Calculated properties

compound & functional & remark & result \\
\hline
the gas-phase reaction [Sr(NEt2)2]2 → 2 Sr(NEt2)2 & r2SCAN-D4//PBE0-D3(BJ) & not checked against measurements & dissociation enthalpy at 298 K 220.4 kJ/mol \\
gas-phase reaction [YH3]2 → 2 YH3 & PBE0-D3(BJ) & not checked against measurements & dissociation enthalpy at 298 K 293.8 kJ/mol; molar reaction entropy Δ_rS_m at 298 K and 1 bar 192 J/(mol K) \\
the gas-phase reaction [Zn(NMe2)2]2 → 2 Zn(NMe2)2 & ωB97M-V//PBE0-D3(BJ) & not checked against measurements & dissociation enthalpy at 298 K 153.2 kJ/mol; G(products) − G(reactants) at 298 K and 1 bar 97 kJ/mol; G(products) − G(reactants) at 500 K and 1 bar 59 kJ/mol; G(products) − G(reactants) at 700 K and 1 bar 22 kJ/mol \\
gas-phase reaction [Li(OMe)]2 → 2 Li(OMe) & ωB97M-V//PBE0-D3(BJ) & not checked against measurements & dissociation enthalpy at 298 K 234.1 kJ/mol; G(products) − G(reactants) at 298 K and 1 bar 196 kJ/mol; G(products) − G(reactants) at 500 K and 1 bar 168 kJ/mol; G(products) − G(reactants) at 700 K and 1 bar 140 kJ/mol \\
the gas-phase reaction Ru2Cl4(CO)6 → 2 RuCl2(CO)3 & optB88-vdW//PBE0-D3(BJ) & not checked against measurements & enthalpy of dissociation at 298 K 183.1 kJ/mol \\
gas-phase reaction [AlMe2(NEt2)]2 → 2 AlMe2(NEt2) & PBE0-D3(BJ) & not checked against measurements & dissociation enthalpy at 298 K 231.9 kJ/mol; molar reaction entropy Δ_rS_m at 298 K and 1 bar 259 J/(mol K) \\
gas-phase reaction [Ga(iPr)3]2 → 2 Ga(iPr)3 & PBE0-D3(BJ) & the dimer is a loose pair & dissociation enthalpy at 298 K 32.4 kJ/mol; molar reaction entropy Δ_rS_m at 298 K and 1 bar 179 J/(mol K) \\
gas-phase reaction [BMe2(OiPr)]2 → 2 BMe2(OiPr) & r2SCAN-D4//PBE0-D3(BJ) & not checked against measurements; the dimer is a loose pair & dissociation enthalpy at 298 K 16.9 kJ/mol \\
gas-phase reaction [AgBr]2 → 2 AgBr & ωB97M-V//PBE0-D3(BJ) & not checked against measurements & dissociation enthalpy at 298 K 184.2 kJ/mol; G(products) − G(reactants) at 298 K and 1 bar 142 kJ/mol; G(products) − G(reactants) at 500 K and 1 bar 112 kJ/mol; G(products) − G(reactants) at 700 K and 1 bar 82 kJ/mol \\
the gas-phase reaction Ru3F15 → 3 RuF5 & optB88-vdW//PBE0-D3(BJ) & not checked against measurements; a ground state's spin is unsure & enthalpy of dissociation at 298 K 298.3 kJ/mol \\
the gas-phase reaction [Hf(SMe)4]2 → 2 Hf(SMe)4 & ωB97M-V//PBE0-D3(BJ) & not checked against measurements & dissociation enthalpy at 298 K 178.8 kJ/mol; G(products) − G(reactants) at 298 K and 1 bar 106 kJ/mol; G(products) − G(reactants) at 500 K and 1 bar 62 kJ/mol; G(products) − G(reactants) at 700 K and 1 bar 21 kJ/mol \\
the gas-phase reaction Ta2I10 → 2 TaI5 & rev-vdW-DF2//PBE0-D3(BJ) & not checked against measurements & enthalpy of dissociation at 298 K 48.7 kJ/mol \\
gas-phase reaction [ZnCl(NMe2)]2 → 2 ZnCl(NMe2) & r2SCAN-D4//PBE0-D3(BJ) & not checked against measurements & dissociation enthalpy at 298 K 173.2 kJ/mol \\
gas-phase reaction [GaMe3]2 → 2 GaMe3 & ωB97M(2)//PBE0-D3(BJ) & - & dissociation enthalpy at 298 K 24.3 kJ/mol \\
the gas-phase reaction [Bi(OEt)3]2 → 2 Bi(OEt)3 & PBE0-D3(BJ) & not checked against measurements & dissociation enthalpy at 298 K 85.8 kJ/mol; molar reaction entropy Δ_rS_m at 298 K and 1 bar 222 J/(mol K) \\
gas-phase reaction [InEt]2 → 2 InEt & r2SCAN-D4//PBE0-D3(BJ) & - & dissociation enthalpy at 298 K 56.2 kJ/mol \\
gas-phase reaction [AlH2(OiPr)]2 → 2 AlH2(OiPr) & PBE0-D3(BJ) & not checked against measurements & dissociation enthalpy at 298 K 254.3 kJ/mol; molar reaction entropy Δ_rS_m at 298 K and 1 bar 213 J/(mol K) \\
gas-phase reaction Mo2F10 → 2 MoF5 & r2SCAN+rVV10//PBE0-D3(BJ) & not checked against measurements; a ground state's spin is unsure & enthalpy of dissociation at 298 K 123.7 kJ/mol \\
gas-phase reaction [Mg(SH)2]2 → 2 Mg(SH)2 & CCSD(T)//PBE0-D3(BJ) & not checked against measurements & dissociation enthalpy at 298 K 180.2 kJ/mol \\
gas-phase reaction [BiBr3]2 → 2 BiBr3 & ωB97M(2)//PBE0-D3(BJ) & not checked against measurements & dissociation enthalpy at 298 K 47.1 kJ/mol \\
gas-phase reaction B2H6 → 2 BH3 & RPBE//PBE0-D3(BJ) & not checked against measurements & enthalpy of dissociation at 298 K 166.8 kJ/mol \\
the gas-phase reaction [W(OH)5]2 → 2 W(OH)5 & ωB97M-V//PBE0-D3(BJ) & not checked against measurements; a ground state's spin is unsure & dissociation enthalpy at 298 K 110.6 kJ/mol; G(products) − G(reactants) at 298 K and 1 bar 47 kJ/mol; G(products) − G(reactants) at 500 K and 1 bar 2 kJ/mol; G(products) − G(reactants) at 700 K and 1 bar -41 kJ/mol \\
gas-phase reaction [BCl2(NEtMe)]2 → 2 BCl2(NEtMe) & PBE0-D3(BJ) & not checked against measurements & dissociation enthalpy at 298 K 55.5 kJ/mol; molar reaction entropy Δ_rS_m at 298 K and 1 bar 258 J/(mol K) \\
gas-phase reaction Rh2Cl6 → 2 RhCl3 & rev-vdW-DF2//PBE0-D3(BJ) & not checked against measurements; a ground state's spin is unsure & enthalpy of dissociation at 298 K 154.2 kJ/mol \\